First-principles data

Compound	Case	Functional	Remark	Result
isolated slab with 5 metal-atom layers built from bulk non-polar Pbcn ZrO2 in the (101) orientation	orientation given in the axes of a 5.0 × 5.6 × 5.2 Å cell, both faces clean	LDA on r2SCAN+rVV10 geometries	not checked against measurements; the Pbcn crystal isn't quite a minimum; the film left that phase as it relaxed, and what it became depends on the search	surface excess energy per unit area relative to the parent crystal, averaged over both sides 1.494 J m⁻²; total energy relative to the bulk m-phase (P21/c) 954.3 meV per cation; absolute vacuum-level difference between the two surfaces 0.84 eV
free-standing (111) slab of polar orthorhombic (Pca21) Hf0.5Zr0.5O2 with 5 cation layers	polar axis c, Hf and Zr in alternate planes, with 1 × (O²⁻ added on the positive face and O²⁻ taken off on the negative face) per 45 Å² cell	LDA on r2SCAN+rVV10 geometries	not checked against measurements; includes the effect of the field from its faces' net charge; it may have no barrier to the lower form; only metastable	surface excess energy per unit area relative to the parent crystal, averaged over both sides 1.810 J m⁻²; total energy relative to the bulk m-phase (P21/c) 555.9 meV per cation; energy of the modified slab minus that of the bare slab, per pair of charges added to the faces 1.243 eV
free-standing (001) slab of polar orthorhombic (Pca21) HfO2 with 2 cation layers	polar axis ∥ c, 2 (O → 2 F)/26 Å² on each face, +/− faces defined by as-cut P	r2SCAN+rVV10	not checked against measurements; the film left that phase as it relaxed, and what it became depends on the search	excess energy normalised to surface area, averaged over both sides, taking the crystal and free HF and H2O at 0 K as zero -1.454 J m⁻²; formation energy relative to bulk monoclinic P21/c and gas-phase HF and H2O at 0 K -1143.7 meV per cation; electron potential energy in vacuum outside the positive polar surface minus that outside the negative one 0.00 eV